Crystal, Space group, Theory, Result
Mg₂CdO₃, P3̄m1, harmonic phonons in HSE06 (as a correction to r2SCAN's), mean phonon frequency by HSE06 328.7 cm⁻¹; zero-point energy by HSE06 61.1 meV per atom; lowest phonon among the waves that double the cell (negative if imaginary) by HSE06 68 cm⁻¹; highest phonon by HSE06 651 cm⁻¹
ZnSnAsP, I2₁2₁2₁, harmonic phonons in HSE06 (as a correction to r2SCAN's), mean phonon frequency by HSE06 189 cm⁻¹; zero-point energy by HSE06 35.2 meV per atom; lowest phonon among the waves that double the cell (negative if imaginary) by HSE06 56 cm⁻¹; top of the phonon spectrum by HSE06 345 cm⁻¹; root-mean-square displacement of Sn along one axis at 0 K by HSE06 0.0376 Å; mean force constant of Sn by HSE06 185 N/m